DFT results

CaBiUO2 [I4mm]; DFT (r2SCAN); plasma frequency ωp: 3.73 eV; root-mean-square Fermi velocity: 6.98 ×10⁵ m/s; product of electrical resistivity ρ and carrier mean free path λ: 27.9 ×10⁻¹⁶ Ω m²; ωp,min: 0.25 eV; maximum plasma frequency: 4.56 eV; ρλ along the most favorable axis: 18.6 ×10⁻¹⁶ Ω m²